Calculated properties

| Formula | Symmetry | System | Theory | Mean distance from Nb to its 12 nearest neighbours [Å] |
|---|---|---|---|---|
| Ni3Ru3Mo2NbW3 | P-1 | - | r2SCAN | 2.721 |
| Hf4NbMo | Cmmm | - | r2SCAN | 3.095 |
| ordered Ta0.5Nb0.5Au4 | Cmmm | - | r2SCAN | 2.884 |
| ordered Ta0.5Nb0.5B2 | Pmmm | 1 + 1 superlattice | r2SCAN | 2.440 |